Computed values

compound, symmetry, functional, average interband dielectric loss factor ε″ over the 800–2500 nm band
ZnSrGe, P6̄m2, r2SCAN, 9.0
Au7Zn2Al, P3m1, r2SCAN, 43